## BaAl2Si2 (101) surface (I4/mmm, No. 139), t_film = 8.0 Å
GGA-PBEsol results
electron work function: 4.13 eV

## Cs2AsP2 (C2/m)
evGW0@r²SCAN results
theoretical electronic band gap: 1.97 eV

## YRh2Sn (I4/mmm, No. 139), point defect Al_Sn, 1/8 substitution
GGA-PBEsol results
electronic density of states near the Fermi level (within about 0.4 eV): 0.419 states/eV per atom

## Zn2NBr (Pna21, No. 33), point defect P_N, 1/8 substitution
r²SCAN results
a-axis lattice constant: 6.312 angstrom
b: 7.682 angstrom
length of lattice vector c: 6.171 angstrom
⟨d⟩ from the doped site to its 4 NNs: 2.231 angstrom
relative change in volume per atom: 3.709 %

## copper aluminum diselenide (11-20) surface (R3m, No. 160), t_film = 5.9 Å
r²SCAN+rVV10 results
theoretical electronic band gap: 0.23 eV
lab value: bulk CuAlSe2 (chalcopyrite, I-42d): band gap = 2.67 eV (298 K)

## Ti4C2SbP (P-6m2, No. 187)
GGA-PBEsol results
electronic density of states near the Fermi level (within about 0.4 eV): 0.490 states/eV per atom

## Ag3PTe4 (Pmn21, No. 31)
r²SCAN+SOC results
remark: doubtful: it includes the strain energy of another functional's geometry
formation energy per atom: 0.00 eV per atom

## Ta10W (C2/m, No. 12)
EAM (force field) results
remark: without LO-TO splitting
highest phonon wavenumber at q = 0 (without LO–TO splitting): 164 cm⁻¹

## BaSrAgSb (F-43m, No. 216)
r²SCAN results
a-axis lattice constant: 8.141 angstrom

## 2H-CuAlO2 (P63/mmc), (10-10) surface, 7.4 Å film
HSE results
mean NN distance: 1.849 angstrom
slab thickness d between the centres of the outermost atoms: 6.743 angstrom
closest atom–atom distance: 1.809 angstrom

## Ti2Nb4CN5 (P1, No. 1), point defect P_N (site 1 of 5), 1/15 substitution
r²SCAN results
electronic density of states near the Fermi level (within about 0.4 eV): 0.400 states/eV per atom

## Co5GeSi4 (110) surface (P4/m, No. 83), t_film = 9.1 Å
GGA-PBEsol results
γ_surf: 1.63 J m-2

## K2NaNbSe4, thin film exposing the (100) face, around 12 Å in thickness, indices relative to the ordered structure's axes, outermost Se exchanged for S
HSE results
theoretical smallest direct gap: 2.619 eV

## HfV6Ga6 (Immm, No. 71), point defect Ga_V× (site 1 of 2), 26-atom cell, chemical potentials of the pure elements
MACE-MPA-0 (machine-learned potential) results
formation enthalpy: 0.17 eV

## Rb2TiBrCl5 (I4mm, No. 107)
HSE results
atomic volume: 30.0 Å³/atom

## YbCuAl2 (C2/m), Zr substituting for Yb (20-fold site), 1 in 9
SevenNet-l3i5 (machine-learned potential) results
ΔE_sub: 0.23 eV

## zinc metatitanate (110) surface (Cmc21, No. 36), t_film = 11.8 Å
HISS results
theoretical smallest direct gap: 5.321 eV
lab value: bulk ZnTiO3 (R-3): band gap = 3.06 eV

## Pb2TiSnO6 (P4/mmm, No. 123)
SevenNet-l3i5+D3(BJ) (machine-learned potential) results
second-order elastic constant C44: 84.05 GPa
frequency of the highest optical mode at Γ in the computed cell: 759.7 cm⁻¹
Hill-averaged Poisson ratio: 0.277
polycrystalline longitudinal elastic wave velocity v_l: 5.666 km s⁻¹
S-wave velocity of the polycrystalline material: 3.145 km s⁻¹
Debye temperature (elastic): 443.0 K

## Ni7GaAs2 (100) surface (I4/mmm, No. 139), t_film = 5.4 Å
LDA results
remark: doubtful: the cells may differ in a second way, such as a distortion that only some of them made, so their differences needn't come from the stated change
electronic density of states near the Fermi level (within about 0.2 eV): 0.744 states/eV per atom

## MgCd2ZnTe4 (P1, No. 1)
AK13 results
theoretical maximum gap around the Fermi energy: 2.467 eV
theoretical E_LUMO − E_HOMO: 2.467 eV

## ScHf2Pt9 (P4/mmm), Zr substituting for Hf, 1 in 8
r²SCAN results
remark: doubtful
electronic density of states near the Fermi level (within about 0.4 eV): 0.356 states/eV per atom

## IrCo2Pt (R-3m), (11-20) surface, 5.3 Å film
PBEsol+DMFT results
maximum long-time d-shell magnetic moment in the paramagnetic phase: 1.503 μB
maximum instantaneous local moment of a d shell: 1.880 μB
quasiparticle mass enhancement factor m*/m_b: 2.866

## Ti3Cu2Ga (P4/mmm, No. 123)
LDA results
electronic density of states near the Fermi level (within about 0.2 eV): 1.009 states/eV per atom

## ZrSnO4 (I-4m2, No. 119)
HSE results
theoretical electronic band gap: 5.03 eV